| Compound | Method | Density of states within about 0.2 eV of the Fermi level [states/eV per atom] | Mean Fermi velocity [10⁵ m/s] |
|---|---|---|---|
| B2 ThSe | TASK | 0.376 | 7.520 |